{"formula": "orthorhombic O3Sn2Zn", "sg": "Imm2, orthorhombic", "xc": "HSE06 with spin-orbit coupling where it matters, over all directions", "mean electron effective mass [electron masses]": 0.49}
{"formula": "orthorhombic Be2N3P", "sg": "Cmc2_1, orthorhombic", "xc": "r²SCAN+rVV10", "formation energy [eV per atom]": -1.23}
{"formula": "CuRe2O6", "sg": "Immm", "xc": "r²SCAN, for the best-conducting or the mean polarisation", "energy of the lowest plasmon for the best-conducting or the mean polarisation [eV]": 3.14}
{"formula": "orthorhombic Sb2Te3Zn4", "sg": "P2_12_12, orthorhombic", "xc": "r²SCAN+rVV10", "shear modulus [GPa]": 23, "Young's modulus [GPa]": 60}
{"formula": "tetragonal O3PbV", "sg": "I4/m, tetragonal", "xc": "r²SCAN+U", "largest atomic moment [μB]": 0.71, "magnetisation [T]": 0.00, "lead of parallel spins over the best other order [meV per magnetic atom]": -15}
{"formula": "trigonal MgO5Zn4", "sg": "P3m1, trigonal", "case": "temperature: 300", "xc": "Boltzmann equation in PET-MAD, on a structure that the potential relaxed and DFT didn't", "mean lattice thermal conductivity at 300 K by the Boltzmann equation in a learned potential [W/(m K)]": 26.91, "lattice thermal conductivity in its best direction at 300 K by the Boltzmann equation in a learned potential [W/(m K)]": 30.89, "lattice thermal conductivity in its worst direction at 300 K by the Boltzmann equation in a learned potential [W/(m K)]": 18.96, "ratio of the best direction's lattice thermal conductivity to the worst's at 300 K by the Boltzmann equation in a learned potential": 1.63, "mean lattice thermal conductivity with one isotope of each element at 300 K by the Boltzmann equation in a learned potential [W/(m K)]": 30.33, "mean width of the phonons, as a share of their frequency, at 300 K by the Boltzmann equation in a learned potential [%]": 0.64}
{"formula": "rhombohedral BrCsK8", "sg": "R3m, rhombohedral", "xc": "r2SCAN", "phonon-limited resistivity at 300 K along the best direction [μΩ cm]": 4.98, "ratio of the highest to the lowest resistivity by direction": 34.72, "phonon-limited resistivity at 77 K by Ziman's formula in r2SCAN [μΩ cm]": 1.73, "rise of the phonon-limited resistivity with temperature at 300 K in r2SCAN [% per K]": 0.338, "Drude lifetime of the electrons at 300 K in r2SCAN [fs]": 63.8, "plasma energy in r2SCAN [eV]": 3.23}
{"formula": "hexagonal BaLa4O13Si3", "sg": "P6_3, hexagonal", "xc": "DD-r²SCANH with spin-orbit coupling", "excess of the least direct gap over the band gap by DD-r2SCANH [eV]": 0.00}